First-principles data

Calculations on the manganese–silicon complex (MnGa–SiGa) in wurtzite GaN (charge +1, spin 2, about Cs symmetry, nucleus: Ga with 4 N at 1.94 to 1.98 Å, 3.19 Å from the atom with the most spin) with PBEsol on HSE06 geometries yield a quadrupole coupling eQVzz/h of ⁶⁹Ga of 8.75 MHz and a net spin on the atom (in its Voronoi cell) of 0.008 electrons. Calculations on Zn on Ga's site next to interstitial H in β-Ga2O3 (C2/m) (charge +1, spin 1/2, on the Ga site with 4 O at a mean 1.84 Å, about C1 symmetry, nucleus: Ga with 4 O at 1.81 to 1.91 Å, 1.91 Å from the atom with the most spin) with DD-PBE0 on HSE06 geometries yield a quadrupole coupling eQVzz/h of ⁶⁹Ga of 32.8 MHz and a net spin on the atom (in its Voronoi cell) of -0.006 electrons.